## zircon (ZrSiO4), defect pair of a fluorine dopant on an oxygen site and an oxygen monovacancy (F_O–V_O), charge 0, spin 1/2, about Cs symmetry, nucleus: Zr with 7 O at 2.08 to 2.29 Å and 1 F at 2.09 Å, 4.37 Å from the atom with the most spin
PBEsol on HSE06 geometries results
remark: hardly checked against measurements for such a metal; this charge is never the stable one; the orbital term is left out, and may be large; the isotropic part lacks core polarization
axial ⁹¹Zr hyperfine coupling b (A∥ = a + 2b): -1.26 MHz

## SiHCH2CHCH2* on NiSi(010) (Ni/Si termination, cell with b < a < c)
RPBE//rev-vdW-DF2 results
remark: the same calculation in rev-vdW-DF2 missed its lab check
formation energy (against CH4(g), SiH4(g) and H2(g)): 2.15 eV

## the gas-phase abstraction Si(OCH3)4 + Cl → Si(OCH2)(OCH3)3 + HCl
ωB97X-D3(BJ) results
C-H distance (reacting bond in the first reactant): 1.10 Å
C-H Mayer bond order (reacting bond in the first reactant): 0.97
Hirshfeld charge on the C at the reaction site in the first reactant: -0.02 e

## hydroxylated α-Al2O3(0001), with 15.3 bridging OH per nm², reaction O-H* + SiMeCl3 → O-SiMeCl2* + HCl (first ligand exchange), 1.37 nm² cell
transition-state theory on RPBE//r²SCAN+rVV10 results
remark: r2SCAN+rVV10 missed its lab check on barriers
log10 of the rate of crossing the barrier in s⁻¹ (from the gas at 1 Torr, per free site, 100 °C): -22.5
log10 of the rate of crossing the barrier in s⁻¹ (from the gas at 1 Torr, per free site, 200 °C): -17.6
log10 of the rate of crossing the barrier in s⁻¹ (from the gas at 1 Torr, per free site, 300 °C): -14.4
log10 of the rate of crossing the barrier in s⁻¹ (from the gas at 1 Torr, per free site, 400 °C): -12.1